Simulation summary

formula; symmetry; method; shear modulus μ [GPa]; tensile modulus [GPa]; lab value
C11b tungsten silicide; -; DFT-r2SCAN; 208; 482; shear modulus = 204 GPa, Young's modulus = 468 GPa
tetragonal TlReO₄ (thallous perrhenate); I4₁/a; r2SCAN+rVV10; 8; 22; -